Computed values

DFT (r2SCAN) predicts that an O atom (bonded to 2 Ga and 1 Zn; 3.13 Å from the defect) at an O vacancy (charge +2; the missing O was bonded to 1 Ga and 3 Zn; nearest metals Zn at 2.0 Å, Zn at 2.3 Å, Zn at 2.5 Å, Ga at 3.2 Å and Ga at 3.2 Å) in amorphous Ga-Zn-O with Ga:Zn = 1:1 (remark: not checked against measurements; a learned potential made the glass; includes a lasting rearrangement of the glass; without the cell's charged background, about 0.2 eV higher per unit of positive charge; with the core hole its sign may differ) has an O 1s BE shift (initial state only) vs. mean O BE of the defect-free film of -0.01 eV and an initial-state ΔBE(O 1s) vs. the same atom without the defect of 0.27 eV.